ordered Al1.5Ga0.5O3 (Cm, #8), +4.5% biaxial strain in the (010) plane by PET-OMAD-S (machine-learned potential) -> total energy per atom referenced to zero strain 46.82 meV atom⁻¹, average of the two in-plane principal stresses (tension taken as positive) 15.83 GPa
Ga3ScAl2N6 (P31m, #157), +0.5% biaxial strain in the (0001) plane by PET-OMat-S (machine-learned potential) -> total energy per atom referenced to zero strain 0.657 meV atom⁻¹, average of the two in-plane principal stresses (tension taken as positive) 1.783 GPa